rhodium aluminide (RhAl) [Pm-3m], randomly placed Ni atoms on Rh sites, 2.8 defects per 100 lattice sites, i.e. 6% of the Rh sublattice | DFT-PBEsol | typical nearest-neighbour Ni–Ni separation: 4.33 angstrom | typical dNN(Ni→Rh): 2.95 angstrom | typical dNN(Ni→Al): 2.53 angstrom | typical nearest-neighbour Rh–Rh separation: 2.96 angstrom | typical dNN(Rh→Al): 2.57 angstrom | typical nearest-neighbour Al–Al separation: 2.96 angstrom
NiAl [Pm-3m], randomly placed Pd atoms on Ni sites, 25.0 per 100 lattice sites, or 50% of the Ni sites | DFT-PBEsol | typical nearest-neighbour Ni–Ni separation: 2.92 angstrom | typical dNN(Ni→Pd): 2.93 angstrom | typical dNN(Ni→Al): 2.49 angstrom | typical nearest-neighbour Pd–Pd separation: 2.94 angstrom | typical dNN(Pd→Al): 2.56 angstrom | typical nearest-neighbour Al–Al separation: 2.83 angstrom
Ta [Im-3m], randomly placed Ni atoms on Ta sites, 12.0 per 100 lattice sites | DFT-PBEsol | typical nearest-neighbour Ni–Ni separation: 3.15 angstrom | typical dNN(Ni→Ta): 2.68 angstrom | typical nearest-neighbour Ta–Ta separation: 2.76 angstrom